Computed values

r2SCAN+rVV10 with HSE06 band edges predicts that LaSn3(110) [Pm-3m] on top of Zn2SnO4(010) [Imma] [spinel (110)] (remark: this method failed a lab check: a barrier's change between two metals on one substrate) has an electron Schottky barrier of 0.14 eV and a hole Schottky barrier of 2.68 eV.

r2SCAN+rVV10 with HSE06 band edges predicts that Ir2Si(010) [Pnma] on top of ZnS(110) [F-43m] (remark: this method failed a lab check: a barrier's change between two metals on one substrate) has an electron Schottky barrier of 1.80 eV and a hole Schottky barrier of 1.60 eV.

r2SCAN+rVV10 with HSE06 band edges gives MoN(11-20) [P6_3mc] on top of BiGaO3(010) [Pcca] (remark: this method failed a lab check: a barrier's change between two metals on one substrate) an electron Schottky barrier of 0.54 eV and a hole Schottky barrier of 2.40 eV.

r2SCAN+rVV10 with HSE06 band edges predicts that Cu2GeTe3(010) [Imm2] on top of RuSe2(100) [Pa-3] (remark: this method failed a lab check: a barrier's change between two metals on one substrate) has an electron Schottky barrier of 0.15 eV and a hole Schottky barrier of 1.08 eV.

r2SCAN+rVV10 with HSE06 band edges gives CuAu(101) on top of rhombohedral perovskite-type LaAlO3(10−10) an electron Schottky barrier of 2.33 eV.

r2SCAN+rVV10 with HSE06 band edges gives an In(001) contact to HfS2 monolayer (remark: this method failed a lab check: a barrier's change between two contacts, against spectra) an electron Schottky barrier of 0.273 eV and a hole Schottky barrier of 1.78 eV.

r2SCAN with hybrid band edges predicts that Zr0.7Ti0.3O2/GaN (remark: a learned potential made the glass; this method failed a lab check: barrier for electrons) has a conduction band step from GaN to Zr0.7Ti0.3O2 of 1.056 eV.

r2SCAN+rVV10 with HSE06 band edges gives NdGa2(0001) [P6/mmm] on top of HfS2(0001) [P-3m1] (remark: this method failed a lab check: a barrier's change between two metals on one substrate; 4f levels left out) an electron Schottky barrier of 0.24 eV and a hole Schottky barrier of 1.61 eV.

r2SCAN with HSE06 band edges predicts that YSb on a BP(110) substrate (remark: this method failed a lab check: a barrier's change between two contacts on one III–V crystal; this method failed a lab check: a barrier's change between two nitrides or other such compounds on Si or Ge) has an electron Schottky barrier of 1.33 eV and a hole Schottky barrier of 0.62 eV.

r2SCAN with HSE06 band edges predicts that Ag3In on an AlN(10-10) substrate (remark: this method failed its lab check) has an electron Schottky barrier of 2.94 eV and a hole Schottky barrier of 2.67 eV.

r2SCAN+rVV10 with HSE06 band edges predicts that YH2(110) [Fm-3m] on top of InGaN2(100) [Pmc2_1] [wurtzite (11-20)] (remark: this method failed a lab check: a barrier's change between two metals on one substrate) has an electron Schottky barrier of -0.30 eV and a hole Schottky barrier of 1.90 eV.

r2SCAN+rVV10 with HSE06 band edges gives a RuO2(110) contact to HfS2 monolayer (remark: this method failed a lab check: a barrier's change between two contacts, against spectra) an electron Schottky barrier of 0.636 eV and a hole Schottky barrier of 1.417 eV.